Calculated properties

Formula & Symmetry & System & Functional & Remark & Mean change in bond length after relaxation, relative to the as-cut structure [%] & max. NW cross-sectional width (nucleus to nucleus) [Å] \\
\hline
Ni2Al3 & P-3m1 & free-standing [2-1-10] nanowire (d = 0.85 nm), 17 atoms per unit cell, composition Al10Ni7 & r2SCAN & - & -1.1 & 7.7 \\
Cu2Al3 & P-3m1 & free-standing [2-1-10] nanowire (d = 0.56 nm), 7 atoms per unit cell, composition Al4Cu3 & r2SCAN & - & -1.1 & 4.2 \\
iridium (Ir) & Fm-3m & free-standing [110] nanowire (d = 2.15 nm), 69 atoms per unit cell & r2SCAN & - & -0.8 & 21.4 \\
tantalum phosphide (TaP) & I4_1md & free-standing [100] nanowire (d = 1.7 nm), 48 atoms per unit cell, composition Ta24P24 & r2SCAN & magnetic here, unlike the bulk, perhaps spuriously & -0.5 & 16.3 \\
Os2Al3 & I4/mmm & free-standing [100] nanowire (d = 1.34 nm), 32 atoms per unit cell, composition Al19Os13 & r2SCAN & magnetic here, unlike the bulk, perhaps spuriously & -1.0 & 12.7 \\